SrFe2C2 in I4/mmm by PBEsol → bulk modulus B_0 135 GPa
TiHfGaAl in Pmmm, no. 47 by rMS-RPBEl → V/N 17.2 A^3/atom
Au3Al in P-6m2, no. 187 by r2SCAN → electronic DOS in a window of about ±0.2 eV centered on the Fermi energy 0.214 states/eV per atom, ⟨v_F⟩ 8.793 10⁵ m/s, direction-averaged Drude plasma frequency 6.005 eV, basal-plane Drude plasma energy ħω_p 5.880 eV, Drude plasma energy ħω_p along the c axis 6.247 eV, direction-averaged ρλ 15.61 10⁻¹⁶ Ω m²
MnIrCoGe in F-43m, no. 216, at 9 GPa by r2SCAN (remark: without LO-TO splitting) → ω_max(Γ) 275 cm-1
RbTl2CO3F in P21/m, no. 11 by PBEsol (remark: doubtful) → hole eff. mass (directional harmonic avg.) 3.609 mₑ
V4FeW3 in Im-3m, no. 229 by AM05 → electronic DOS in a window of about ±0.2 eV centered on the Fermi energy 0.544 states/eV per atom
Pb4GeSn3 in Amm2 by r2SCAN+SOC → electronic DOS in a window of about ±0.2 eV centered on the Fermi energy 0.113 states/eV per atom
Mg2Pb3S5 in R-3m, no. 166 by SCAN+rVV10 → m_e* 0.37 mₑ
LiLuSeTe in P3m1 by PET-MAD-S 1.6 (machine-learned potential) → bulk modulus B_0 38 GPa
HfPtAg2 in I4/mmm, no. 139, on the lattice of HfPtPd2 by r2SCAN → calculated band gap E_g 0.00 eV
LaAg2Al2 in I4/mmm, no. 139 by LDA → electronic DOS in a window of about ±0.2 eV centered on the Fermi energy 0.631 states/eV per atom
In2B3N5 in I-4m2, no. 119, at 2 GPa by r2SCAN → lowest Γ-point phonon frequency excluding acoustic modes (imaginary reported as negative) 37.68 cm-1
Bi2AlO4F in C2/m, no. 12 by r2SCAN (remark: doubtful: two programs disagree under PBEsol) → c 8.784 Å
MgHg4Se5 in I-4m2, no. 119 by PET-MAD-S 1.6 (machine-learned potential) → lowest Γ-point phonon frequency excluding acoustic modes (imaginary reported as negative) 19.16 cm-1
ScSe in P63/mmc by HSE06 → electronic DOS in a window of about ±0.2 eV centered on the Fermi energy 0.407 states/eV per atom, ⟨v_F⟩ 5.694 10⁵ m/s
In2AlP2As in P3m1, no. 156, -3% biaxial strain in the (0001) plane by r2SCAN → lowest Γ-point phonon frequency excluding acoustic modes (imaginary reported as negative) 49.74 cm-1, orientation-averaged phonon thermal conductivity at 300 K 36.37 W/m·K, lattice thermal conductivity κ_⊥ (normal to c) at 300 K 38.56 W/m·K, lattice thermal conductivity parallel to c (300 K) 31.98 W/m·K, average κ_L at 300 K (isotopically pure) 36.47 W/m·K